First-principles data

crystal, system, functional, remark, calculated energy band gap (counting any defect levels) [eV]
zinc blende Al0.83Sc0.17N with Ga on 50% of the cation sites, "stress-free, one quasi-random Ga24Al16Sc8N48 cell", r2SCAN+rVV10, the same calculation in HSE06 missed its lab check, 3.35